{"formula": "monoclinic zirconium dioxide", "case": "complex formed by a N-for-O substitution and a N-for-O substitution, charge +1, spin 1/2, on the O site with 3 Zr at a mean 2.09 Å and the O site with 3 Zr at a mean 2.09 Å, about C1 symmetry, nucleus: N with 1 N at 1.35 Å and 3 Zr at 2.21 to 2.22 Å, part of the defect, 1.35 Å from the atom with the most spin", "xc": "PBEsol on HSE06 geometries", "remark": "the sign means little, as η is near 1", "quadrupolar coupling constant CQ for nitrogen-14 [MHz]": 2.82}